DFT results

| Crystal | Case | Theory | Result |
|---|---|---|---|
| [WO₂(C₂HO₄)(C₂H₂O₄)(OH)(H₂O)]⁰(aq) | distorted octahedral, singlet, ligand bound by 2 carboxyl O, protonated at carboxyl O ×3; ligand, in any protonation state: oxalate | ωB97M-V/SMD//B3LYP-D4 with no outer waters | lowest W–O(carboxyl) Wiberg bond index 0.18; maximum W–O(carboxyl) Wiberg bond index (WBI) 0.48; Wiberg bond order, W–oxo (minimum) 1.54; highest W–oxo Wiberg bond order 1.77; W–OH Wiberg bond index 0.88; Wiberg bond index for W–O(aqua) 0.29 |
| WO₂(C₃H₂O₄)(OH)₂²⁻ ion in water solution | distorted octahedral, singlet, ligand bound by 2 carboxyl O; ligand, in any protonation state: malonate | ωB97M-V/SMD//B3LYP-D4 with no outer waters | lowest W–O(carboxyl) Wiberg bond index 0.30; maximum W–O(carboxyl) Wiberg bond index (WBI) 0.31; WBI for the terminal W–oxo bond 1.59; W–OH Wiberg bond index 0.70 |
| WO₂(C₂H₃O₂)₂(OH)₂²⁻ ion in water solution | distorted octahedral, singlet, ligand bound by 2 carboxyl O; ligand, in any protonation state: acetate | ωB97M-V/SMD//B3LYP-D4 with no outer waters | lowest W–O(carboxyl) Wiberg bond index 0.26; maximum W–O(carboxyl) Wiberg bond index (WBI) 0.28; Wiberg bond order, W–oxo (minimum) 1.57; highest W–oxo Wiberg bond order 1.58; smallest W–O(hydroxide) Wiberg bond index (WBI) 0.70; highest Wiberg bond index (WBI) between W and a hydroxide ligand 0.79 |